Simulation summary

| Crystal | Space group | Case | Theory | Volume per atom [Å³/atom] |
|---|---|---|---|---|
| monoclinic O4RuTi | P21/c | +3% biaxial strain in the (010) plane | PBE | 10.1 |
| AgMg3 | P63/mmc | - | EAM (force field) | 21.1 |
| orthorhombic Ba6Mn3O14V | Amm2 | - | PBE+U | 14.3 |
| monoclinic CoGeIrSi | P21 | -1.5% biaxial strain in the (001) plane | PBE | 13.0 |
| rhombohedral Co3Li2O8Ta | R-3m | -2% uniaxial strain along [0001] | PET-MAD-S 1.6 (machine-learned potential) | 9.5 |
| monoclinic ordered In0.25Al0.75As | Cm | +2% uniaxial strain along [001] | PBEsol | 24.3 |
| Sn3Si5 | Cmm2 | +1% uniaxial strain along [100] | PET-OMat-S (machine-learned potential) | 25.8 |
| trigonal Ba3HfO9Ti2 | P-3m1 | - | PBEsol | 13.1 |